First-principles data

Task: estimate the HSE06 result for RbErS2 in R-3m (+1% strain applied along the [1-100] axis) (remark: doubtful: the run may have ended in a false, metastable or unconverged electronic or spin state).
Answer: largest on-site spin moment 2.959 Bohr magnetons